| Formula | Symmetry | System | Method | Remark | Result |
|---|---|---|---|---|---|
| Ti₄RuRh | P4/mmm | - | WC | - | volume 15.0 Å³/atom |
| PbCdSe₂ | P3m1 | at p = 2 GPa | GGA-PBEsol | - | hole effective mass (harmonic mean over directions) 0.828 m_0 |
| MnZn₂ | P4/mmm | - | GGA-PBEsol | not the ground state | formation enthalpy 0.25 eV atom⁻¹ |
| FePd₄Au | Pmmm | up-up-down-down spin configuration | WC | - | maximum local spin moment 3.196 μB; energy difference E − E(ferromagnetic start) 70.83 meV per Fe atom |